Rb6BiAsS8 (P-43m) | hybrid DFT (HSE06) | volume 33.4 Å³/atom
VNi5As (P4/mmm) | hybrid DFT (HSE06) | density of states within about 0.4 eV of the Fermi level 0.298 states/eV per atom | spin polarisation near the Fermi level 43.48 % | largest spin moment on one atom 1.584 μB
Ta8Rh (I4/mmm), (110) surface, 13.6 Å film | DFT (r2SCAN) | work function 4.84 eV
Sr4Zn2AlSi5 (P-6m2), Hg dopant on a Zn site, on 1 of 6 sublattice sites | hybrid DFT (HSE06) (remark: doubtful: the cells may differ in a second way, such as a distortion that only some of them made, so their differences needn't come from the stated change) | substitution energy 0.05 eV
La2Ti3MnB4 (C222) | DFT (r2SCAN) (remark: doubtful: it includes the strain energy of another functional's geometry) | energy of mixing from LaMn2B2 and LaTi2B2 in the I4/mmm structure 63.45 meV/atom
BaOsF6 (R-3), (11-20) surface, 11.2 Å film | DFT-PBEsol | surface energy 0.19 J/m2
Ru2RhNi2Al5 (P4mm), neutral vacant Ru site (14-fold site), 40-atom supercell | DFT (r2SCAN) | mean outward shift of the defect site's first shell of neighbours -0.007 Å | largest shift of a host atom 0.035 Å
Zr2InAl (I4/mmm), Fe substituting for Al, 1 in 8 | DFT (r2SCAN) | density of states within about 0.4 eV of the Fermi level 0.680 states/eV per atom | spin polarisation near the Fermi level -2.41 % | largest spin moment on one atom 2.991 μB
AgZnGa (I4mm), (110) surface plane, 12.2 Å thick layer | optB86b-vdW (remark: doubtful: it includes the strain energy of another functional's geometry) | surface energy 0.67 J/m2
ZrTaCSn (P-3m1), B dopant on a C site (next to 6 Zr), on 1 of 8 sublattice sites | MACE-MPA-0 (machine-learned potential) | substitution energy 0.97 eV
AgGeSeS2 (C2/m) | OFR2 | density of states within about 0.2 eV of the Fermi level 0.603 states/eV per atom
Ti3SnC (Cmcm), neutral vacant C site, 30-atom supercell | HSEsol | density of states within about 0.4 eV of the Fermi level 0.533 states/eV per atom
CoFe (Pm-3m), (110) surface plane, 9.9 Å thick layer | DFT-PBEsol | density of states within about 0.2 eV of the Fermi level 0.674 states/eV per atom | spin polarisation near the Fermi level -56.82 % | largest spin moment on one atom 2.834 μB
Na3VBr6 (C2), neutral vacant Br site (site 2 of 3), 30-atom supercell | hybrid DFT (HSE06) | calculated gap between filled and empty levels 0.806 eV | net spin moment of the cell 7 μB | largest spin moment on one atom 2.622 μB
VW8Mo4 (R-3m) | DFT-PBEsol | density of states within about 0.4 eV of the Fermi level 0.496 states/eV per atom | shear modulus (Hill average) 141.4 GPa | Young's modulus (Hill average) 366.9 GPa | elastic constant C11 480.2 GPa | elastic constant C12 207.3 GPa | elastic constant C13 216.2 GPa
tolovkite (IrSbS) (P2_13), (001) surface plane, 9.0 Å thick layer | DFT-PBEsol | calculated smallest direct gap 0.491 eV